Computed values

r2SCAN with HSE06 band edges gives Co on Zn's site in ZnSiAsP (space group I212121) (remark: further charges may be stable) a number of singly occupied orbitals in the 0 charge state of 3 and a number of singly occupied orbitals in the -1 charge state of 2.
r2SCAN with HSE06 band edges gives interstitial zirconium (Zrᵢ) in O₂₄Ti₇Zr₅ (space group Pc) (remark: further charges may be stable) a number of singly occupied orbitals in the +4 charge state of 0.00, a number of singly occupied orbitals in the +3 charge state of 1 and a number of singly occupied orbitals in the +2 charge state of 0.00.
r2SCAN with HSE06 band edges gives a chromium substitutional on zirconium (Cr_Zr) in O₁₂Pb₄Ti₃Zr (space group I4mm) a number of singly occupied orbitals in the +2 charge state of 0.00, a number of singly occupied orbitals in the +1 charge state of 1, a number of singly occupied orbitals in the 0 charge state of 2 and a number of singly occupied orbitals in the -1 charge state of 3.
r2SCAN+rVV10 with HSE06 band edges predicts that Hg vacancy in HgZnSe2 (space group I-42d) has a number of singly occupied orbitals in the +2 charge state of 0.00, a number of singly occupied orbitals in the 0 charge state of 0.00, a number of singly occupied orbitals in the -1 charge state of 1 and a number of singly occupied orbitals in the -2 charge state of 0.00.
r2SCAN with HSE06 band edges predicts that Cl on O's site in La2WO6 (space group Pmn21) (site 2a at 0 0.45 0.54) (remark: further charges may be stable) has a number of singly occupied orbitals in the +1 charge state of 0.00 and a number of singly occupied orbitals in the 0 charge state of 1.
r2SCAN with HSE06 band edges predicts that a lithium substitutional on lead (Li_Pb) in aragonite-type CO₃Pb (remark: further charges may be stable) has a number of singly occupied orbitals in the 0 charge state of 1 and a number of singly occupied orbitals in the -1 charge state of 0.00.
r2SCAN with HSE06 band edges predicts that a hydrogen interstitial (Hᵢ) in CuNbO₃ (space group C2/m) has a number of singly occupied orbitals in the +1 charge state of 0.00 and a number of singly occupied orbitals in the 0 charge state of 1.
r2SCAN with HSE06 band edges gives interstitial H in Zn2TiO4 (space group P4322) a number of singly occupied orbitals in the +1 charge state of 0.00, a number of singly occupied orbitals in the 0 charge state of 1 and a number of singly occupied orbitals in the -1 charge state of 0.00.
r2SCAN with HSE06 band edges gives S on Hg's site in HgZnS2 (space group Cm) (site 2a at 0 0 0) (remark: further charges may be stable) a number of singly occupied orbitals in the +2 charge state of 0.00, a number of singly occupied orbitals in the +1 charge state of 1 and a number of singly occupied orbitals in the 0 charge state of 0.00.
r2SCAN+rVV10 with HSE06 band edges gives In on Mg's site in MgInAlTe4 (space group I-4) a number of singly occupied orbitals in the +1 charge state of 0.00, a number of singly occupied orbitals in the 0 charge state of 1 and a number of singly occupied orbitals in the -1 charge state of 0.00.
r2SCAN with HSE06 band edges gives an yttrium vacancy (V_Y) in O₆Sc₃Y (space group P2₁/m) (remark: further charges may be stable) a number of singly occupied orbitals in the +1 charge state of 0.00, a number of singly occupied orbitals in the -1 charge state of 0.00, a number of singly occupied orbitals in the -2 charge state of 1 and a number of singly occupied orbitals in the -3 charge state of 0.00.
r2SCAN with HSE06 band edges predicts that P on Ga's site in zinc-blende GaP (space group F-43m) has a number of singly occupied orbitals in the +2 charge state of 0.00, a number of singly occupied orbitals in the +1 charge state of 1, a number of singly occupied orbitals in the 0 charge state of 0.00 and a number of singly occupied orbitals in the -1 charge state of 1.